Simulation summary

Formula	System	Functional	Remark	Result
the reaction CHCCHCCHCO* → CHCCHCCH* + CO* on Ru(0001)	-	harmonic transition-state theory on RPBE//rev-vdW-DF2	-	log10 of the rate constant of the forward reaction in s⁻¹ at 200 °C 6.4; log10 of the rate constant of the forward reaction in s⁻¹ at 300 °C 7.6; log10 of the rate constant of the forward reaction in s⁻¹ at 400 °C 8.6; lg(k$_{rev}$/s⁻¹) at 300 °C, site-normalised, unit coverages 1.0
the reaction CH3OH* → CH3* + OH* on Mo(110) precovered with 7.1 F per nm²	1.12 nm² cell	harmonic transition-state theory on r²SCAN+rVV10//rev-vdW-DF2	the same calculation in rev-vdW-DF2 missed its lab check on clean surfaces' barriers; the barrier may be too high, as the path starts above the reactants' lowest state; the layer rearranges into a higher form than its reference, and a lower one may exist	log10 of the rate constant of the forward reaction in s⁻¹ at 200 °C 1.2; log10 of the rate constant of the forward reaction in s⁻¹ at 300 °C 3.6; log10 of the rate constant of the forward reaction in s⁻¹ at 400 °C 5.2; log10 of the unblocked reaction probability per gas-surface encounter at 300 °C (no blocking by the layer) -4.6